Simulation summary

Compound & Case & Method & Remark & E_a,app (from the gas-phase reactant) [eV] \\
\hline
the reaction NH3* → NH2* + H* on Ir(111) precovered with 3.1 acac per nm² & 1.61 nm² cell, acac: acetylacetonate & optB88-vdW//rev-vdW-DF2 & the same calculation in rev-vdW-DF2 missed its lab check on clean surfaces' barriers; the layer has a lower arrangement that the search missed; the layer rearranges into a lower form than its reference; the search may have missed a lower arrangement of the layer & 0.48 \\
N2H4* dissociation to NH2NH* and H* on the Mo(110) surface at a Cp precoverage of 2.3 nm⁻² & 1.75 nm² surface supercell & r2SCAN+rVV10//rev-vdW-DF2 & the same calculation in rev-vdW-DF2 missed its lab check on clean surfaces' barriers; the barrier may be too high, as the path starts above the reactants' lowest state; any barrier to entering the layer is left out & -0.77 \\